Computed values

## LaZrCo2Pb2 (No. 164)
WC results
average DOS within approximately ±0.2 eV of the Fermi level: 0.632 states/eV per atom

## rutile VO2 (P42/mnm), at 2.5 GPa
r2SCAN+SOC results
average DOS within approximately ±0.2 eV of the Fermi level: 0.447 states/eV per atom
maximum local spin moment: 1.112 μ_B
magnitude of the largest atomic orbital magnetic moment: 0.021 μ_B

## TiPdNiGa (No. 216), using the TiPdNiAl cell parameters
LDA (VWN) results
average DOS within approximately ±0.2 eV of the Fermi level: 0.844 states/eV per atom
mean magnitude of the group velocity on the Fermi surface: 2.809 10⁵ m/s
maximum local spin moment: 0.000 μ_B

## CaCdAl4 (No. 216)
HSE06 results
average DOS within approximately ±0.2 eV of the Fermi level: 0.472 states/eV per atom

## Zr2WTi3 (No. 166)
HSE06 results
average DOS within approximately ±0.2 eV of the Fermi level: 1.163 states/eV per atom

## RhCu2Ga (No. 123), +3% [110] uniaxial strain
OFR2 results
average DOS within approximately ±0.2 eV of the Fermi level: 0.250 states/eV per atom
mean magnitude of the group velocity on the Fermi surface: 6.194 10⁵ m/s
strain energy per atom: 8.232 meV atom⁻¹
uniaxial stress (+ tensile, − compressive): 6.356 GPa

## In4NAs3 (P3m1), at 3 GPa
r2SCAN results
average DOS within approximately ±0.2 eV of the Fermi level: 0.070 states/eV per atom

## RuRh (No. 141)
MGGAC results
average DOS within approximately ±0.2 eV of the Fermi level: 1.192 states/eV per atom
mean magnitude of the group velocity on the Fermi surface: 5.067 10⁵ m/s